Pd3In (Pm-3m), under uniaxial strain of -1.6% in the [110] direction by WC (remark: without LO-TO splitting) => maximum zone-center phonon frequency (no LO-TO splitting) 208 cm-1
VW (Fd-3m), +0.75% biaxial strain in the (111) plane by DFT (r2SCAN) => a-axis lattice constant 6.167 Å, theoretical density 13.30 g/cm^3, average nearest-neighbour interatomic distance 2.637 Å, d_min(W–first shell) 2.641 Å, longest W bond length in the first coordination shell 2.680 Å, ε⊥ (normal to the (111) plane) -0.915 %